First-principles data

Task: estimate the ωB97M-V/SMD//B3LYP-D4 with 12 explicit outer waters result for aqueous [Ca(H2O)8]²⁺ (square antiprismatic, singlet).
Answer: total intrinsic atomic orbital charge on the outer waters 0.48 e

Q: What does r²SCAN+rVV10 with PBEsol's Born charges and ε∞ give for rutile TiO2 with 1 Si for Ti in 8 formula units (stress-free, space group C2/m, the ideal rutile cell's axes a ≤ b, single domain at 0 K and fixed strain) (remark: this method missed its lab check; undoped rutile TiO2 comes out much too soft)?
A: The lowest principal static permittivity is 78.1, the middle principal static permittivity is 91.9 and the highest principal static permittivity is 119.

Q: What does RPBE//rev-vdW-DF2 give for splitting of Rh(CH₂CHCH₂)(CH₂CHCH)* into Rh(CH₂CHCH₂)* + CH₂CHCH* on the mixed aluminum/rhodium-terminated RhAl(110) surface (remark: this method puts whole depositions too far uphill)?
A: The reaction energy (each species adsorbed separately) is 0.91 eV.

Q: What does r²SCAN give for W at the Mo(110)/N-terminated wurtzite AlN(000-1) coincidence interface (substituting on the most open Mo site, one solute atom per 0.84 nm², matched at 6:5 surface cells, rotated by 19.5°, AlN strained by 1.4% and -0.6%) (remark: not checked against measurements; an idealized interface, with no sites tried inside the AlN)?
A: The segregation energy from a substitutional site in bulk Mo (negative if bound) is 0.01 eV.

Task: estimate the PBEsol result for diffusion of the Si vacancy along the metastable form of the coincidence interface of Si-terminated NiSi2(111) with N-terminated TiN(111) (matched at 7:12 surface cells, rotated by 10.9°, TiN strained by -2.8% and -2.8%) (remark: the same calculation in r2SCAN missed its lab check; an idealized interface; the clean interface may be only metastable).
Answer: migration barrier (along [-101]) 1.75 eV, migration barrier (along [1-21]) 1.75 eV, migration barrier in the easiest direction minus the bulk's 0.50 eV and migration barrier in the easiest direction minus the bulk's, plus the segregation energy 0.38 eV

Q: What does r²SCAN ΔSCF on r²SCAN+rVV10 geometries give for a Ru atom (bonded to 10 C, and to Al of the surface) of intact adsorbed Ru(EtCp)2 on bare, unpassivated (0001) surface of the α polymorph of Al₂O₃ (coverage 0.73 per nm²) (remark: its lab check passed, but had no case like this; its calibration, in a metal, may not carry over; less sure for a transition metal in a compound)?
A: The core-level Ru 3d5/2 binding energy (from the vacuum level of the adsorbate-free surface, calibrated to one measured line) is 286.17 eV.

Q: What does r²SCAN with HSE06 band edges + a polaron self-interaction correction give for a Cu substitutional on Si in zinc-blende GeSi (remark: may be too deep; less sure for a partly filled d or f shell; this method missed its lab check)?
A: The transition level above valence band (0/-1) is 0.37 eV and the transition level below conduction band (0/-1) is 0.72 eV.

Q: What does r²SCAN ΔSCF on r²SCAN+rVV10 geometries give for a C atom (in C5H5; bonded to H and 2 C, and to Pt of the surface; one of 5 alike) of the adsorbed product of the step RuCp2 → Ru(C5H5)* + C5H5* on pristine Pt(111) (coverage 0.94 per nm²) (remark: not checked against measurements; the program warned about the relaxation's electronic state; the product may have lower forms)?
A: The core-level C 1s binding-energy shift (relative to C bonded to H, 2 C and Ru in gaseous RuCp2, after adding the adsorbate-free surface's work function) is 0.05 eV, the initial-state part of the C 1s shift (relative to C bonded to H, 2 C and Ru in gaseous RuCp2, after adding the adsorbate-free surface's work function) is 2.62 eV and the final-state (screening) part of the C 1s shift (relative to C bonded to H, 2 C and Ru in gaseous RuCp2, after adding the adsorbate-free surface's work function) is -2.57 eV.

Task: estimate the transition-state theory on rev-vdW-DF2//r²SCAN+rVV10 result for the reaction H* + H* → H2(g) (recombinative desorption) at two bonded surface atoms (Ge-H and Sn-H) on H-terminated Ge(110) (1.36 nm² cell) (remark: r2SCAN+rVV10 missed its lab check on barriers; a higher saddle may lie on the way; the surface rearranged as it relaxed).
Answer: log10 of the rate constant of crossing the barrier in s⁻¹ (300 °C) -0.3, log10 of the rate constant of crossing the barrier in s⁻¹ (400 °C) 1.8 and log10 of the rate constant of crossing the barrier in s⁻¹ (500 °C) 3.3

Q: What does detailed balance with unit sticking on r²SCAN+rVV10//rev-vdW-DF2 give for cyclo[CH₂CH₂CH₂CH₂CH₂CH₂]* on Al-terminated RuAl(100) (remark: the same calculation in rev-vdW-DF2 missed its lab check on binding energies)?
A: The log10 of the desorption rate constant in s⁻¹ (200 °C) is 10.8, the log10 of the desorption rate constant in s⁻¹ (300 °C) is 11.5 and the log10 of the desorption rate constant in s⁻¹ (400 °C) is 11.9.

Task: estimate the vdW-DF2 result for pyridine adsorbed on bare Pd(111) (coverage 0.95 per nm², intact).
Answer: shortest bond from adsorbate N to surface Pd 2.21 Å

Q: What does DD-r²SCAN give for a Pt substitutional on Mg in MgO (in its lowest form at each charge) (remark: the supercell may bias an open shell's anisotropy; not checked against measurements)?
A: The lowest principal value of the elastic dipole (positive if it expands the crystal) (charge +1, Fermi level at the valence band top) is 2.7 eV, the middle principal value of the elastic dipole (positive if it expands the crystal) (charge +1, Fermi level at the valence band top) is 2.7 eV and the highest principal value of the elastic dipole (positive if it expands the crystal) (charge +1, Fermi level at the valence band top) is 11.3 eV.